Computed values

When Se2MoO9 (Cmmm) is calculated with PBEsol, the distance from Se to its farthest first-shell neighbor is 1.844 Å. When the cesium copper niobium selenide Cs2CuNbSe4 (Fddd) is calculated with PBEsol, the distance from Se to its farthest first-shell neighbor is 2.420 Å. When the mercury zinc selenide Hg3Zn5Se8 (Pm) (+2% biaxial strain parallel to (001)) is calculated with PBE, the distance from Se to its farthest first-shell neighbor is 2.706 Å and the perpendicular strain ε⊥ along the (001) normal is -1.375 %. We ran PBE on Ge6SSe2Te3 (C2/m) (at 1.5 GPa) and found that its distance from Se to its farthest first-shell neighbor is 2.827 Å and its volume change is -2.622 %. When the hafnium zirconium selenide Hf3ZrSe8 (Amm2) (-0.5% biaxial strain parallel to (001)) is calculated with PBEsol, the distance from Se to its farthest first-shell neighbor is 3.344 Å and the perpendicular strain ε⊥ along the (001) normal is 0.308 %. We ran PBEsol on Cd3ZnTe2Se2 (Pm) (-0.75% biaxial strain parallel to (001)) and found that its distance from Se to its farthest first-shell neighbor is 2.654 Å and its perpendicular strain ε⊥ along the (001) normal is 0.753 %. When WMoTeSe3 (P1) ([001] axis strained uniaxially by +2%) is calculated with r²SCAN+rVV10, the distance from Se to its farthest first-shell neighbor is 2.558 Å and the mean ε_trans is -0.396 %. We ran PBE on cobalt monoselenide (Cmcm) (-1% biaxial strain parallel to (001)) and found that its distance from Se to its farthest first-shell neighbor is 2.456 Å and its perpendicular strain ε⊥ along the (001) normal is 0.605 %. When PdNb2S3Se3 (Cm) ([010] axis strained uniaxially by -0.8%) is calculated with PBE+D3(BJ), the distance from Se to its farthest first-shell neighbor is 2.742 Å and the mean ε_trans is 0.148 %. We ran PBEsol on PbSnSSe (Pmm2) ([001] axis strained uniaxially by -3%) and found that its distance from Se to its farthest first-shell neighbor is 2.986 Å and its mean ε_trans is 0.877 %. We ran r²SCAN+D3(BJ) on Sb4Se3Te3 (P-1) (+2% biaxial strain parallel to (001)) and found that its distance from Se to its farthest first-shell neighbor is 3.157 Å and its perpendicular strain ε⊥ along the (001) normal is -2.119 %. We ran r²SCAN on In2SeS (Pmn21) and found that its distance from Se to its farthest first-shell neighbor is 2.670 Å. We ran r²SCAN+D3(BJ) on copper(II) diselenite (C2/c) (+1.5% biaxial strain parallel to (010)) (remark: not the ground state) and found that its distance from Se to its farthest first-shell neighbor is 1.841 Å and its perpendicular strain ε⊥ along the (010) normal is -1.220 %. We ran PBEsol on Cr3MnSe4 (P2/m) (+3.6% uniaxial strain along [100]) and found that its distance from Se to its farthest first-shell neighbor is 2.585 Å and its mean ε_trans is -1.327 %. When HgPSe3 (C2/m) (+2% biaxial strain parallel to (001)) is calculated with PBE+D3(BJ), the distance from Se to its farthest first-shell neighbor is 2.220 Å and the perpendicular strain ε⊥ along the (001) normal is -1.426 %. When CsGaOSe (Pmm2) (at a pressure of 1.5 GPa) is calculated with PBEsol, the distance from Se to its farthest first-shell neighbor is 2.405 Å and the volume change is -3.327 %.